Computed values

PbCd2Se3 (space group P3m1) by PBEsol → energy of formation -0.4 eV per atom
CdHgTe2 (space group Pmm2) by r²SCAN+rVV10 → energy of formation -0.3 eV per atom
MgCuPdZn (space group F-43m) by HSE06 (remark: doubtful: it includes the strain energy of another functional's geometry) → energy of formation -0.5 eV per atom
MoRu3Si2 (space group P4/mmm) by PBEsol → energy of formation -0.5 eV per atom
Mg2TeO5 (space group Cmcm) by r²SCAN+D3(BJ)-ATM → energy of formation -2.1 eV per atom
TaCr2Mn (space group F-43m) by RPA@r²SCAN → energy of formation 0.0 eV per atom
Lu4N2O3 (space group C2/m) by r²SCAN → energy of formation -2.8 eV per atom
BaRh2Ga (space group R-3m) by MS-PBEl → energy of formation -0.4 eV per atom
Ga5N2Sb3 (space group Imm2) by r²SCAN → energy of formation -0.1 eV per atom
InAlAsBi (space group P-4m2) by r²SCAN → energy of formation -0.2 eV per atom
WSnS2Se2 (space group P-3m1) by HSE06 (remark: doubtful: it includes the strain energy of another functional's geometry) → energy of formation -0.3 eV per atom
Ca3SrTaNbO9 (space group P3m1) by AM05 → energy of formation -2.9 eV per atom
MgHg4Se5 (space group I-4m2) by PET-MAD-S 1.6 (machine-learned potential) → energy of formation -0.5 eV per atom
BaAuCuZn (space group R3m) by SevenNet-l3i5 (machine-learned potential) → energy of formation -0.4 eV per atom
K2RbErI6 (space group R3) by PBEsol → energy of formation -1.6 eV per atom
Zr2WN3 (space group P-3m1) by PBEsol → energy of formation -1.3 eV per atom
Y3Zr (space group Pmm2) by HSE06 (remark: doubtful: it includes the strain energy of another functional's geometry) → energy of formation 0.1 eV per atom
AgAuO2 (space group Cmcm) by PBEsol (remark: doubtful: it relaxed to a cell whose proportions differ from the given one's by over 8%) → energy of formation 0.0 eV per atom
KNaS (space group P4/nmm) by HSE06 → energy of formation -1.1 eV per atom
InGaSb2 (space group P2/m) by PBEsol → energy of formation 0.1 eV per atom
Nb2AuC (space group R-3m) by LDA → energy of formation -0.5 eV per atom
ScInAlN3 (space group P-3m1) by PBEsol → energy of formation -1.0 eV per atom
cubic HfV2O7 (space group Pa-3) by PBEsol → energy of formation -2.7 eV per atom
W8Al3B (space group P422) by BLYP (remark: doubtful: it includes the strain energy of another functional's geometry) → energy of formation 0.2 eV per atom